Crystal, System, Method, Remark, ⁴⁷Ti isotropic hyperfine coupling constant [MHz], A_dip(⁴⁷Ti) (A∥ = A_iso + 2A_dip) [MHz]
anatase TiO2, "substitutional Cr on the Ti site (Cr_Ti), charge -1, spin 3/2, about D2d symmetry, nucleus: Ti with 6 O at 1.90 to 2.01 Å, 3.01 Å from the atom with the most spin, mean of 4 alike", DD-PBE0 on HSE06 geometries, hardly checked against measurements for such a metal, -1.10, -0.18